Calculated properties

Compound & System & Theory & Remark & Result \\
\hline
alpha-quartz SiO2 & complex formed by substitutional phosphorus on the silicon site and substitutional carbon on the oxygen site (P_{Si}–C_{O}), charge +1, spin 1, about C1 symmetry, nucleus: P with 3 O at 1.53 Å and 1 C at 1.71 Å, part of the defect, 1.71 Å from the atom with the most spin & PBEsol on HSE06 geometries & - & net spin on the atom (in its Voronoi cell) 0.068 electrons \\
4H-SiC & complex formed by a silicon vacancy and substitutional chlorine on the carbon site (V_{Si}–Cl_{C}), 4H polytype, charge +2, spin 3/2, on the hexagonal site of Si and the quasi-cubic site of C, about Cs symmetry, nucleus: Si with 4 C at 1.85 to 1.90 Å, 1.85 Å from the atom with the most spin, mean of 2 alike & PBEsol on HSE06 geometries & a state with opposed spins is lower; the ground state is unsure & net spin on the atom (in its Voronoi cell) 0.015 electrons \\
unsupported 8-cation-layer (101) slab cleaved from ferroelectric o-ZrO2 (Pca21) & polar along c, each face carrying 1 NH in place of 1 O per 37 Å² & r²SCAN on r²SCAN+rVV10 geometries & not checked against measurements; it may have no barrier to the lower form; sensitive to the arrangement of H; only metastable & vacuum level at the polarization's positive face minus that at its negative face -2.28 eV \\
atomic H on PF3-precovered Rh(111) (3.0 PF3/nm²) & lateral cell area: 1.01 nm² & r²SCAN+rVV10//rev-vdW-DF2 & the same calculation in rev-vdW-DF2 missed its lab check on clean surfaces; the slab's lower magnetic state isn't used & formation energy (against H2(g)) -0.63 eV; change in adsorption energy from the clean surface (positive if weaker) 0.01 eV \\